hexagonal Nb2AlC(0001)/rock-salt MgO(100) by r2SCAN+rVV10 with HSE06 band edges (remark: this method failed a lab check: a barrier's change between two metals on one substrate) -> n-type Schottky barrier height 2.68 eV, p-type Schottky barrier height 4.01 eV
SiGe(001) contacted by IrO2 by r2SCAN with HSE06 band edges (remark: this method failed a lab check: a barrier's change between two nitrides or other such compounds on Si or Ge) -> n-type Schottky barrier height 0.740 eV, p-type Schottky barrier height 0.294 eV
L12 ScRh3(100)/tetragonal ZrO2(001) by r2SCAN+rVV10 with HSE06 band edges (remark: this method failed a lab check: a barrier's change between two metals on one substrate) -> n-type Schottky barrier height 0.819 eV, p-type Schottky barrier height 4.87 eV
Pm-3m YB6(111) on Pm-3m BaZrO3(100) by r2SCAN+rVV10 with HSE06 band edges (remark: this method failed a lab check: a barrier's change between two metals on one substrate) -> n-type Schottky barrier height 1.10 eV, p-type Schottky barrier height 3.58 eV
hexagonal TaS2(0001)/hexagonal GaN(0001)A, coincidence cell 2 by r2SCAN+rVV10 with HSE06 band edges (remark: this method failed a lab check: a barrier's change between two metals on one substrate) -> n-type Schottky barrier height 0.562 eV, p-type Schottky barrier height 2.64 eV
bcc Mo(111)/hexagonal BN(0001), coincidence cell 2 by r2SCAN+rVV10 with HSE06 band edges (remark: this method failed a lab check: a barrier's change between two metals on one substrate) -> n-type Schottky barrier height 1.71 eV, p-type Schottky barrier height 3.81 eV
rhombohedral Ni3C(01-12)/tetragonal SnO2(100) by r2SCAN+rVV10 with HSE06 band edges (remark: this method failed a lab check: a barrier's change between two metals on one substrate) -> n-type Schottky barrier height -0.0546 eV, p-type Schottky barrier height 2.91 eV
CdSe(0001) contacted by PdCoO2 by r2SCAN with HSE06 band edges (remark: this method failed a lab check: a barrier's change between two contacts on one III–V crystal; this method failed a lab check: a barrier's change between two nitrides or other such compounds on Si or Ge) -> n-type Schottky barrier height 0.289 eV, p-type Schottky barrier height 1.13 eV
trigonal Ta2C(10-10)/orthorhombic MgSiN2(100) by r2SCAN+rVV10 with HSE06 band edges (remark: this method failed a lab check: a barrier's change between two metals on one substrate) -> n-type Schottky barrier height 2.79 eV, p-type Schottky barrier height 2.80 eV
monolayer Sb2Te3 contacted by Ru(10-11) by r2SCAN+rVV10 with HSE06 band edges (remark: the sheet didn't stay whole; this method failed a lab check: a barrier's change between two contacts, against spectra) -> n-type Schottky barrier height 0.0486 eV, p-type Schottky barrier height 0.685 eV
tetragonal TaO2(100)/SnSe(100) (Pnma) by r2SCAN+rVV10 with HSE06 band edges (remark: this method failed a lab check: a barrier's change between two metals on one substrate) -> n-type Schottky barrier height -0.132 eV, p-type Schottky barrier height 1.12 eV
A15 Nb3Te(110)/rhombohedral Ga2O3(01-12) by r2SCAN+rVV10 with HSE06 band edges (remark: this method failed a lab check: a barrier's change between two metals on one substrate) -> n-type Schottky barrier height 1.12 eV, p-type Schottky barrier height 3.51 eV
Si(111) contacted by Hf3Ge2 by r2SCAN with HSE06 band edges -> n-type Schottky barrier height 0.168 eV, p-type Schottky barrier height 0.951 eV
monoclinic Pd5B2(100)/hexagonal ZnO(11-20) by r2SCAN+rVV10 with HSE06 band edges (remark: this method failed a lab check: a barrier's change between two metals on one substrate) -> n-type Schottky barrier height 0.381 eV, p-type Schottky barrier height 2.14 eV
Pm-3m Ti3AlN(110) on R-3m BaGeF6(01-12) by r2SCAN+rVV10 with HSE06 band edges (remark: this method failed a lab check: a barrier's change between two metals on one substrate) -> n-type Schottky barrier height 1.00 eV, p-type Schottky barrier height 7.55 eV
monolayer MoSe2 contacted by Al(100) by r2SCAN+rVV10 with HSE06 band edges (remark: this method failed a lab check: a barrier's change between two contacts, against spectra) -> n-type Schottky barrier height 0.689 eV, p-type Schottky barrier height 1.12 eV
P-62m TaN(10-11) on Pna21 ZnSiN2(010) by r2SCAN+rVV10 with HSE06 band edges (remark: this method failed a lab check: a barrier's change between two metals on one substrate) -> n-type Schottky barrier height 1.61 eV, p-type Schottky barrier height 3.27 eV
hexagonal Zr3Al3C5(0001)/cubic BAs(110), coincidence cell 3 by r2SCAN+rVV10 with HSE06 band edges (remark: this method failed a lab check: a barrier's change between two metals on one substrate) -> n-type Schottky barrier height 1.50 eV, p-type Schottky barrier height 0.257 eV
V(110)/polar orthorhombic hafnia-type HfO2(100) stack by r2SCAN+rVV10 with HSE06 band edges -> n-type Schottky barrier height 1.51 eV
fcc Au(111)/cubic CsBr(110) by r2SCAN+rVV10 with HSE06 band edges (remark: this method failed a lab check: a barrier's change between two metals on one substrate) -> n-type Schottky barrier height 3.40 eV, p-type Schottky barrier height 2.16 eV
GaP(110) contacted by Ca by r2SCAN with HSE06 band edges (remark: this method failed a lab check: a barrier's change between two contacts on one III–V crystal; this method failed a lab check: a barrier's change between two nitrides or other such compounds on Si or Ge) -> n-type Schottky barrier height 1.01 eV, p-type Schottky barrier height 1.22 eV
cubic FeNi3(100)/cubic CaO(100) by r2SCAN+rVV10 with HSE06 band edges (remark: this method failed a lab check: a barrier's change between two metals on one substrate) -> n-type Schottky barrier height 1.65 eV, p-type Schottky barrier height 3.66 eV
cubic TbHg(100)/cubic ZnSe(100) by r2SCAN+rVV10 with HSE06 band edges (remark: this method failed a lab check: a barrier's change between two metals on one substrate; 4f levels left out) -> n-type Schottky barrier height 0.899 eV, p-type Schottky barrier height 1.44 eV
P4/mmm FePd(001) on P63mc GaN(11-20) by r2SCAN+rVV10 with HSE06 band edges (remark: this method failed a lab check: a barrier's change between two metals on one substrate) -> n-type Schottky barrier height 0.844 eV, p-type Schottky barrier height 2.36 eV
hexagonal Ru(10-10)/tetragonal Cs2HgO2(001) by r2SCAN+rVV10 with HSE06 band edges (remark: this method failed a lab check: a barrier's change between two metals on one substrate) -> n-type Schottky barrier height 1.55 eV, p-type Schottky barrier height 1.85 eV
monolayer WSi2N4 on Y(10-10) by r2SCAN+rVV10 with HSE06 band edges (remark: this method failed a lab check: a barrier's change between two contacts, against spectra) -> n-type Schottky barrier height 0.0132 eV, p-type Schottky barrier height 2.68 eV
bcc W(110)/tetragonal AlInP2(112) [zincblende (110)] by r2SCAN+rVV10 with HSE06 band edges (remark: this method failed a lab check: a barrier's change between two metals on one substrate) -> n-type Schottky barrier height 1.22 eV, p-type Schottky barrier height 0.971 eV
monolayer WSSe (Se side down) on NiSi2(110) by r2SCAN+rVV10 with HSE06 band edges (remark: this method failed a lab check: a barrier's change between two contacts, against spectra) -> n-type Schottky barrier height 1.47 eV, p-type Schottky barrier height 0.461 eV
fluorite-type NiSi2(110)/c-BN(100), coincidence cell 2 by r2SCAN+rVV10 with HSE06 band edges (remark: this method failed a lab check: a barrier's change between two metals on one substrate) -> n-type Schottky barrier height 3.60 eV, p-type Schottky barrier height 2.19 eV
bcc Cs(100)/cubic CaS(100) by r2SCAN+rVV10 with HSE06 band edges (remark: this method failed a lab check: a barrier's change between two metals on one substrate) -> n-type Schottky barrier height 0.112 eV, p-type Schottky barrier height 3.28 eV
Im-3m Fe(100) on R-3m CuAlO2(01-12) by r2SCAN+rVV10 with HSE06 band edges (remark: this method failed a lab check: a barrier's change between two metals on one substrate) -> n-type Schottky barrier height 1.03 eV, p-type Schottky barrier height 2.47 eV
Nb(110)/baddeleyite-type ZrO2(−111) stack by r2SCAN+rVV10 with HSE06 band edges -> n-type Schottky barrier height 1.26 eV